Computed values

## unsaturated bond on a Ge atom bonded to three other Ge atoms, close to the interface of HfO$_2$ on Ge(001), 0.7 Å into the Ge from interface 2, the lower (001) face of Ge against HfO2, total charge -1, reaction: Ge-H + H in a bond of the channel → bare Ge + H2
r2SCAN results
remark: one path at one site in one model; the bonds that change differ from those named; only H's modes are counted; not checked against measurements
zero-point energy contribution to the forward reaction barrier for hydrogen (¹H): -0.107 eV
zero-point energy correction to the forward activation energy, with deuterium: -0.076 eV
zero-point energy correction to the reverse barrier for hydrogen: -0.048 eV
ΔZPE‡_rev (D): -0.034 eV
zero-point energy correction to the reaction energy, with hydrogen: -0.060 eV
zero-point vibrational energy (ZPVE) correction to the energy of reaction, deuterium case: -0.042 eV

## two-Si-backed N dangling-bond trap near the Si$_3$N$_4$-on-Si(001) interface, 3.0 Å into the amorphous Si3N4 from interface 1, total charge 0, reaction: N-H + H′2 → N-H′ + HH′
r2SCAN results
remark: one path at one site in one model; the products have a lower arrangement; only H's modes are counted; not checked against measurements
zero-point energy contribution to the forward reaction barrier for hydrogen (¹H): -0.016 eV
zero-point energy correction to the forward activation energy, with deuterium: -0.011 eV
zero-point energy correction to the reverse barrier for hydrogen: -0.056 eV
ΔZPE‡_rev (D): -0.040 eV
zero-point energy correction to the reaction energy, with hydrogen: 0.040 eV
zero-point vibrational energy (ZPVE) correction to the energy of reaction, deuterium case: 0.029 eV

## reaction Ru(acac)2(CO)2* → Ru(acac)(CO)2* + acac* on Al-terminated RuAl(100), acac: acetylacetonate
rev-vdW-DF2 results
remark: the barrier may be far too high, as the path may not begin at the reactant's lowest pose
E$_{ZPE}$(TS) − E$_{ZPE}$(IS): -0.03 eV

## oxygen vacancy close to the interface between amorphous SiO$_2$ and (-201) β-Ga$_2$O$_3$, 2.9 Å into the β-Ga2O3 from interface 1, total charge +1, reaction: H in the O vacancy → the vacancy + H on a nearby anion
r2SCAN results
remark: one path at one site in one model; only H's modes are counted; not checked against measurements
zero-point energy contribution to the forward reaction barrier for hydrogen (¹H): -0.044 eV
zero-point energy correction to the forward activation energy, with deuterium: -0.031 eV
zero-point energy correction to the reverse barrier for hydrogen: -0.171 eV
ΔZPE‡_rev (D): -0.121 eV
zero-point energy correction to the reaction energy, with hydrogen: 0.127 eV
zero-point vibrational energy (ZPVE) correction to the energy of reaction, deuterium case: 0.090 eV

## SiO$_2$ on Si$_{0.75}$Ge$_{0.25}$(001) pseudomorphic to Si, Si dangling bond (backed by two Si and one Ge, a centre of the Pb family) near the interface, 0.9 Å into the Si0.75Ge0.25 from interface 1, total charge 0, reaction: Si-H + NH3 → Si-NH2 + H2
r2SCAN results
remark: one path at one site in one model; only H's modes are counted, with one too many at the saddle; not checked against measurements
zero-point energy contribution to the forward reaction barrier for hydrogen (¹H): -0.089 eV
zero-point energy correction to the forward activation energy, with deuterium: -0.063 eV
zero-point energy correction to the reverse barrier for hydrogen: 0.071 eV
ΔZPE‡_rev (D): 0.050 eV
zero-point energy correction to the reaction energy, with hydrogen: -0.160 eV
zero-point vibrational energy (ZPVE) correction to the energy of reaction, deuterium case: -0.113 eV

## host Si-O bond close to the interface of an amorphous Y$_2$O$_3$ film on amorphous SiO$_2$, 0.7 Å into the amorphous SiO2 from interface 1, total charge 0, reaction: Si-O + H2 → Si-H + H-O
r2SCAN results
remark: one path at one site in one model; may include a change elsewhere in the stack; only H's modes are counted; not checked against measurements
zero-point energy contribution to the forward reaction barrier for hydrogen (¹H): 0.020 eV
zero-point energy correction to the forward activation energy, with deuterium: 0.014 eV
zero-point energy correction to the reverse barrier for hydrogen: -0.133 eV
ΔZPE‡_rev (D): -0.094 eV
zero-point energy correction to the reaction energy, with hydrogen: 0.153 eV
zero-point vibrational energy (ZPVE) correction to the energy of reaction, deuterium case: 0.108 eV

## oxygen vacancy (V_O) close to the interface between amorphous HfO$_2$ and amorphous SiO$_2$ (model 2), 2.6 Å into the amorphous HfO2 from interface 1, total charge 0, reaction: the O vacancy + H2 → 2 H on its cations
r2SCAN results
remark: one path at one site in one model; the products have a lower arrangement; only H's modes are counted; not checked against measurements
zero-point energy contribution to the forward reaction barrier for hydrogen (¹H): -0.061 eV
zero-point energy correction to the forward activation energy, with deuterium: -0.043 eV
zero-point energy correction to the reverse barrier for hydrogen: -0.011 eV
ΔZPE‡_rev (D): -0.008 eV
zero-point energy correction to the reaction energy, with hydrogen: -0.049 eV
zero-point vibrational energy (ZPVE) correction to the energy of reaction, deuterium case: -0.035 eV

## an O vacancy near the interface of amorphous ZrO2 on amorphous Al2O3, 5.4 Å into the amorphous ZrO2 from interface 1, total charge 0, reaction: the O vacancy + H2 → 2 H on its cations
r2SCAN results
remark: one path at one site in one model; the start was held apart, and is no minimum; the H2 is bound to the site; a doubtful saddle; no saddle lies above both ends; more than one step, with one saddle converged; only H's modes are counted; not checked against measurements
zero-point energy contribution to the forward reaction barrier for hydrogen (¹H): 0.000 eV
zero-point energy correction to the forward activation energy, with deuterium: 0.000 eV
zero-point energy correction to the reverse barrier for hydrogen: 0.034 eV
ΔZPE‡_rev (D): 0.024 eV
zero-point energy correction to the reaction energy, with hydrogen: -0.034 eV
zero-point vibrational energy (ZPVE) correction to the energy of reaction, deuterium case: -0.024 eV

## •C≡Si3 defect near the interface of SiO$_2$ on polar-face 4H-SiC in model 2, 0.8 Å into the 4H-SiC from interface 2, the C face, (000-1), of 4H-SiC against SiO2, total charge 0, reaction: C• + H2 → C-H + H
r2SCAN results
remark: one path at one site in one model; the start is hardly a minimum; only H's modes are counted; the same calculation in HSE06 missed its lab check
zero-point energy contribution to the forward reaction barrier for hydrogen (¹H): -0.094 eV
zero-point energy correction to the forward activation energy, with deuterium: -0.067 eV
zero-point energy correction to the reverse barrier for hydrogen: -0.063 eV
ΔZPE‡_rev (D): -0.044 eV
zero-point energy correction to the reaction energy, with hydrogen: -0.031 eV
zero-point vibrational energy (ZPVE) correction to the energy of reaction, deuterium case: -0.022 eV

## threefold-coordinated Si with two O and one Si neighbours and an unpaired dangling bond, near the SiO$_2$/Si(001) interface (model 2), 0.9 Å into the amorphous SiO2 from interface 1, total charge +1, reaction: Si-H → H in one of that atom's back bonds
r2SCAN results
remark: one path at one site in one model; the bonds that change differ from those named; only H's modes are counted; the same calculation in HSE06 missed its lab check
zero-point energy contribution to the forward reaction barrier for hydrogen (¹H): -0.052 eV
zero-point energy correction to the forward activation energy, with deuterium: -0.037 eV
zero-point energy correction to the reverse barrier for hydrogen: -0.022 eV
ΔZPE‡_rev (D): -0.015 eV
zero-point energy correction to the reaction energy, with hydrogen: -0.030 eV
zero-point vibrational energy (ZPVE) correction to the energy of reaction, deuterium case: -0.021 eV

## unsaturated bond on a Si atom bonded to three other Si atoms, close to the interface of HfSiO$_4$ on Si(001), 0.6 Å into the Si from interface 1, the upper (001) face of Si against HfSiO4, total charge 0, reaction: Si-H → H in one of that atom's back bonds
r2SCAN results
remark: one path at one site in one model; only H's modes are counted, with one too many at the saddle; the same calculation in HSE06 missed its lab check
zero-point energy contribution to the forward reaction barrier for hydrogen (¹H): -0.044 eV
zero-point energy correction to the forward activation energy, with deuterium: -0.031 eV
zero-point energy correction to the reverse barrier for hydrogen: -0.030 eV
ΔZPE‡_rev (D): -0.021 eV
zero-point energy correction to the reaction energy, with hydrogen: -0.015 eV
zero-point vibrational energy (ZPVE) correction to the energy of reaction, deuterium case: -0.010 eV

## O_3≡Ge• center near the Ge(001)/nitrided GeO$_2$ interface, 5.1 Å into the amorphous GeO2 from interface 1, total charge 0, reaction: Ge• + HF → Ge-F + H
r2SCAN results
remark: one path at one site in one model; the released atom ends up bonded, not free; only H's modes are counted; not checked against measurements
zero-point energy contribution to the forward reaction barrier for hydrogen (¹H): -0.188 eV
zero-point energy correction to the forward activation energy, with deuterium: -0.133 eV
zero-point energy correction to the reverse barrier for hydrogen: -0.084 eV
ΔZPE‡_rev (D): -0.060 eV
zero-point energy correction to the reaction energy, with hydrogen: -0.104 eV
zero-point vibrational energy (ZPVE) correction to the energy of reaction, deuterium case: -0.074 eV

## an O dangling bond (backed by two Hf) near the interface of amorphous HfO2 on monolayer WSe2, 1.2 Å into the amorphous HfO2 from interface 2, total charge 0, reaction: O-H + H′2 → O-H′ + HH′
r²SCAN+rVV10 results
remark: one path at one site in one model; an end point may not be fully relaxed; more than one step, with one saddle converged; only H's modes are counted; not checked against measurements
zero-point energy contribution to the forward reaction barrier for hydrogen (¹H): -0.125 eV
zero-point energy correction to the forward activation energy, with deuterium: -0.088 eV
zero-point energy correction to the reverse barrier for hydrogen: -0.124 eV
ΔZPE‡_rev (D): -0.088 eV
zero-point energy correction to the reaction energy, with hydrogen: 0.000 eV
zero-point vibrational energy (ZPVE) correction to the energy of reaction, deuterium case: 0.000 eV

## reaction Ni(iPr-dad)2* + O* → Ni(CH3CH(CH3)NCHCHNC(CH3)CH3)(iPr-dad)* + OH* on Ni(111), iPr-dad: 1,4-diisopropyl-1,4-diazabutadiene
rev-vdW-DF2 results
E$_{ZPE}$(TS) − E$_{ZPE}$(IS): -0.18 eV

## an O vacancy near the interface of HfO2/SiO2 on Si0.75Ge0.25(001) strained to Si, 0.7 Å into the amorphous SiO2 from interface 1, the upper (001) face of Si0.75Ge0.25 against SiO2, total charge 0, reaction: Si-Si + H2O → Si-OH + H-Si
r2SCAN results
remark: one path at one site in one model; only H's modes are counted, with one too many at the saddle; not checked against measurements
zero-point energy contribution to the forward reaction barrier for hydrogen (¹H): -0.087 eV
zero-point energy correction to the forward activation energy, with deuterium: -0.061 eV
zero-point energy correction to the reverse barrier for hydrogen: -0.017 eV
ΔZPE‡_rev (D): -0.012 eV
zero-point energy correction to the reaction energy, with hydrogen: -0.069 eV
zero-point vibrational energy (ZPVE) correction to the energy of reaction, deuterium case: -0.049 eV

## unsaturated bond on a Si atom bonded to three N atoms, close to the interface of Si$_3$N$_4$ on the polar faces of Al$_{0.25}$Ga$_{0.75}$N, 5.1 Å into the amorphous Si3N4 from interface 2, the N face, (000-1), of Al0.25Ga0.75N against Si3N4, total charge 0, reaction: Si-H → bare Si + H on a nearby anion
r2SCAN results
remark: one path at one site in one model; only H's modes are counted; not checked against measurements
zero-point energy contribution to the forward reaction barrier for hydrogen (¹H): -0.067 eV
zero-point energy correction to the forward activation energy, with deuterium: -0.048 eV
zero-point energy correction to the reverse barrier for hydrogen: -0.149 eV
ΔZPE‡_rev (D): -0.106 eV
zero-point energy correction to the reaction energy, with hydrogen: 0.082 eV
zero-point vibrational energy (ZPVE) correction to the energy of reaction, deuterium case: 0.058 eV